In3Se4 [R-3m] was studied in r²SCAN+rVV10, where its heat of formation equals -0.63 eV/atom.